According to DFT-HSE06, the (Hf_Si–Vac_O) defect complex in low quartz (SiO2) (net spin moment: 0 μB for charge 0, 1 μB for charge -1) (remark: the same atoms are lower as another defect) has a mass-weighted displacement ΔQ between the charge states (0/-1) of 2.25 amu^½ Å and a largest displacement of an atom between the charge states (0/-1) of 0.19 Å.
According to HISS, the point defect N_i in β-Si3N4 (spin state with total moment 1 μB for defect charge 0 and 0 μB for defect charge -1, metastable form of the defect at charge -1) has a mass-weighted displacement ΔQ between the charge states (0/-1) of 1.02 amu^½ Å and a largest displacement of an atom between the charge states (0/-1) of 0.13 Å.
According to DFT-HSE06, the point defect N_O in InGaZnO4 (indium gallium zinc oxide) [P2/m] (ordered-cation model, O site with local environment Ga×2, Zn×2, mean 2.03 Å, N↑ − N↓ equivalent to 1 μB at q = 0 and 0 μB at q = -1) has a mass-weighted displacement ΔQ between the charge states (0/-1) of 3.44 amu^½ Å and a largest displacement of an atom between the charge states (0/-1) of 0.22 Å.
At the DFT-HSE06 level, oxygen vacancy near the HfO2/GaN(0001) interface (2.5 Å from the Ga-face GaN (0001) interface (interface 1) into the amorphous HfO2, bonded to 3 Hf) (remark: one site in one model; one charge is only metastable; the defect moves or rebonds away from this site; a lower structure may be missing; this method missed its lab check; includes rebonding) shows a mass-weighted displacement ΔQ between the charge states (+2/0) of 14.2 amu^½ Å.
At the DD-r²SCAN level, the point defect Zr_Al in wurtzite AlN [P63mc] (net spin moment: 1 μB for charge 0, 2 μB for charge -1) shows a mass-weighted displacement ΔQ between the charge states (0/-1) of 1.66 amu^½ Å and a largest displacement of an atom between the charge states (0/-1) of 0.15 Å.
At the DFT-r2SCAN level, the point defect Vac_Si in zircon-type HfSiO4 (spin state with total moment 1 μB for defect charge -1 and 2 μB for defect charge -2, metastable form of the defect at charge -2) (remark: one charge is never the lowest (negative U); a lower electronic state was found) shows a mass-weighted displacement ΔQ between the charge states (-1/-2) of 3.46 amu^½ Å and a largest displacement of an atom between the charge states (-1/-2) of 0.17 Å.
At the DFT-HSE06 level, the point defect Sc_In in bixbyite In2O3 (on In bonded to 6 O at 2.19 Å on average, magnetization 1 μB per cell at charge +1 and 0 μB per cell at charge 0) shows a mass-weighted displacement ΔQ between the charge states (+1/0) of 2.72 amu^½ Å and a largest displacement of an atom between the charge states (+1/0) of 0.20 Å.
At the DD-r²SCAN level, the point defect P_O in monoclinic HfO2 (O site with Hf coordination number 3 and average bond distance 2.08 Å, supercell moment 0 μB for charge +5, 1 μB for charge +4, metastable atomic arrangement for charge +4) (remark: it has rearranged away from the named sites; one charge is never the lowest (negative U)) shows a mass-weighted displacement ΔQ between the charge states (+5/+4) of 4.79 amu^½ Å and a largest displacement of an atom between the charge states (+5/+4) of 0.43 Å.
At the DD-r²SCAN level, Hg on C's site in C [Fd-3m] (net spin 1 μB at charge -1 and 0 μB at charge -2) shows a mass-weighted displacement ΔQ between the charge states (-1/-2) of 0.85 amu^½ Å and a largest displacement of an atom between the charge states (-1/-2) of 0.05 Å.
According to DFT-HSE06, the point defect Vac_O in ordered Hf0.5Zr0.5O2 [Pc] (O site, 2 Hf + 2 Zr neighbours at a mean 2.19 Å, net moment 1 μB at charge -1 and 0 μB at charge -2) has a mass-weighted displacement ΔQ between the charge states (-1/-2) of 1.99 amu^½ Å and a largest displacement of an atom between the charge states (-1/-2) of 0.12 Å.
According to DFT-HSE06, the point defect Cd_i in diamond cubic Si (net spin moment: 0 μB for charge +2, 1 μB for charge +1) (remark: one charge is never the lowest (negative U)) has a mass-weighted displacement ΔQ between the charge states (+2/+1) of 0.30 amu^½ Å and a largest displacement of an atom between the charge states (+2/+1) of 0.01 Å.
According to DFT-r2SCAN, W on Zr's site in monoclinic ZrO2 [P21/c] (net spin 0 μB at charge +2 and 1 μB at charge +1) has a mass-weighted displacement ΔQ between the charge states (+2/+1) of 1.31 amu^½ Å and a largest displacement of an atom between the charge states (+2/+1) of 0.12 Å.
According to DFT-HSE06, Ni on Ga's site in β-Ga2O3 [C2/m] (on the Ga site with 6 O neighbours at a mean 2.00 Å, net spin 0 μB at charge +1 and 1 μB at charge 0) has a mass-weighted displacement ΔQ between the charge states (+1/0) of 1.82 amu^½ Å and a largest displacement of an atom between the charge states (+1/0) of 0.19 Å.
According to DFT-r2SCAN, the point defect Cd_Si in zinc-blende Si0.5Ge0.5 (chemically ordered alloy, total spin moment of 1 μ_B in the -1 charge state and 0 μ_B in the -2 charge state) (remark: less sure for a partly filled level) has a mass-weighted displacement ΔQ between the charge states (-1/-2) of 0.98 amu^½ Å and a largest displacement of an atom between the charge states (-1/-2) of 0.04 Å.
At the HISS level, the (Vac_Ge–H_i) defect complex in diamond-cubic Ge (net spin moment: 1 μB for charge 0, 0 μB for charge -1) (remark: the spin is unsure) shows a mass-weighted displacement ΔQ between the charge states (0/-1) of 3.47 amu^½ Å and a largest displacement of an atom between the charge states (0/-1) of 0.31 Å.
At the DFT-r2SCAN level, the point defect C_i in 4H-SiC (spin state with total moment 2 μB for defect charge 0 and 1 μB for defect charge -1, metastable form of the defect at charge -1) (remark: the spin is unsure) shows a mass-weighted displacement ΔQ between the charge states (0/-1) of 0.59 amu^½ Å and a largest displacement of an atom between the charge states (0/-1) of 0.04 Å.